Calculated properties

formula	space group	case	measured	method	result
CsCl-type ZnMn	-	-	Mn0.50Zn0.50 (alloy, β1, CsCl type, Pm-3m): ordered moment 3.4 μB (for Mn, canted, total Mn moment, neutron diffraction)	SCAN+rVV10	density of states N(E) averaged over approximately EF ± 0.2 eV 0.516 states/eV per atom; Fermi velocity averaged over the Fermi surface 5.933 10⁵ m/s; DOS spin polarization near EF -45.16 %; maximum local spin moment 3.802 Bohr magnetons
Ga2AlP2As	P-3m1	-	-	r2SCAN meta-GGA	density of states N(E) averaged over approximately EF ± 0.2 eV 0.390 states/eV per atom; polarization-averaged intraband plasma energy 5.983 eV; Drude plasma frequency for light polarized in the basal plane 6.039 eV; Drude plasma frequency for light polarized along c 5.871 eV; product of resistivity and electron mean free path, averaged over directions 12.02 10⁻¹⁶ Ω m²; resistivity–mean free path product in the basal plane 11.78 10⁻¹⁶ Ω m²
BaOsO3	Pm-3m	at 12 GPa	-	r2SCAN meta-GGA	density of states N(E) averaged over approximately EF ± 0.2 eV 0.760 states/eV per atom
Ti6Cd2Cu	Fmmm	+2.25% uniaxial strain along [010], other dimensions held	-	DFT (PBEsol)	density of states N(E) averaged over approximately EF ± 0.2 eV 0.856 states/eV per atom; strain energy Es 3.181 meV atom⁻¹; uniaxial normal stress (compression negative) 2.673 GPa